NbW2Ge2Si4 (I4mm), (110) surface, 4.6 Å film; BLYP (remark: doubtful: it includes the strain energy of another functional's geometry); surface energy σ 1.21 J m⁻²
cubic AuBa₂P (110) surface (Fm3̄m), 13.8-Å-thick slab; HSE03 (remark: doubtful: it includes the strain energy of another functional's geometry); surface energy σ 0.49 J m⁻²
trigonal Al₆Cu₂AgNi (112̄0) surface (P3m1), 8.3-Å-thick slab; r2SCAN+rVV10; surface energy σ 1.35 J m⁻²
monoclinic Au₃Pd₇ (100) surface (C2/m), 14.0-Å-thick slab; DFT-r2SCAN; surface energy σ 1.58 J m⁻²
monoclinic CuLaBaS₃ (010) surface (P2₁/m), 6.1-Å-thick slab; MACE-MPA-0 (machine-learned potential); surface energy σ 0.72 J m⁻²
monoclinic AlLa₂Si (110) surface (P2₁/m), 10.0-Å-thick slab; r2SCAN+SOC (remark: doubtful: it includes the strain energy of another functional's geometry); surface energy σ 1.11 J m⁻²
BaRhIrSn2 (P4/nmm), (100) surface, 9.2 Å film; SevenNet-0 (machine-learned potential); surface energy σ 0.69 J m⁻²
tetragonal CuAg₂Mg (100) surface (I4/mmm), 6.0-Å-thick slab; EAM (force field); surface energy σ 0.90 J m⁻²
tetragonal ordered ZrIn₀.₅Al₀.₅ (100) surface (I4/mmm), 6.5-Å-thick slab; optB88-vdW (remark: doubtful: it includes the strain energy of another functional's geometry); surface energy σ 1.51 J m⁻²
tetragonal PdPt₄Ru (110) surface (P4/mmm), 7.7-Å-thick slab; MS-B86bl (remark: doubtful: it includes the strain energy of another functional's geometry); surface energy σ 2.25 J m⁻²
Mg3Zn2Sn (P4/mmm), (110) surface, 7.0 Å film; DFT-PBEsol; surface energy σ 0.70 J m⁻²
tetragonal Ti₆C₂N (100) surface (P4₂/mnm), 9.9-Å-thick slab; DFT (LDA) (remark: doubtful: it includes the strain energy of another functional's geometry); surface energy σ 3.23 J m⁻²